Simulation summary

CuAu-ordered AlGaN$_{2}$ by PW91 (remark: doubtful: it includes the strain energy of another functional's geometry) => energy of mixing from GaN and AlN in the F-43m structure 2.367 meV/atom
AlGa$_{3}$N$_{4}$ [#215] by PW91 (remark: doubtful: it includes the strain energy of another functional's geometry) => energy of mixing from GaN and AlN in the F-43m structure 2.020 meV/atom